First-principles data

zinc on the hafnium site near the interface of a-HfO2 on a-InGa3Zn2O8 (interface 2, depth 2.5 Å into a-HfO2, 6 oxygen neighbors) was studied in TASK (remark: one site in one model; shallow levels aren't counted; includes a wider rearrangement of the stack), where its stable charge state at the a-InGa3Zn2O8 VBM equals 3 e and its defect charge state with the Fermi level at the conduction band edge of amorphous InGa3Zn2O8 equals -2 e.